{"compound": "orthorhombic SiTaV", "space_group": "Pnma, #62", "system": "(001)-oriented surface, t_film = 7.8 Å", "method": "DFT-r2SCAN", "mean density of states in a window of roughly ±0.2 eV centred on E_F [states/eV per atom]": 0.646}
{"compound": "monoclinic Co5Pt2", "space_group": "C2/m, #12", "system": "(001)-oriented surface, t_film = 17.1 Å", "method": "DFT-PBEsol", "net magnetization [μ_B/atom]": 1.37}
{"compound": "monoclinic Ir2SSb2Se", "space_group": "P21, #4", "method": "DFT-HSE06", "ΔH_f [eV atom⁻¹]": -0.67}
{"compound": "tetragonal Al2Cu2IrPtTi2", "space_group": "P-4m2, #115", "method": "DFT-PBEsol", "mean density of states in a window of roughly ±0.4 eV centred on E_F [states/eV per atom]": 0.534}